Calculated properties

Mo₃Te₄ in R-3, No. 148, point defect Cd(Mo), 1 of 12 replaced / r2SCAN meta-GGA / lattice constant a: 10.59 Å / lattice constant c: 11.79 Å / mean distance from the doped site to its 9 nearest neighbours: 2.987 Å / change in volume per atom: 0.550 %